Simulation summary

Crystal & Symmetry & Case & Method & Result \\
\hline
Hf2ZrTiO8 & C2/m & - & G0W0+BSE & binding energy of the lowest direct exciton 0.597 eV; refractive index at 589 nm with excitons 2.175 \\
Ga$_3$Se$_2$S & P3m1 & (0001) plane strained biaxially by +1.5% & TASK & computed smallest direct gap 1.824 eV \\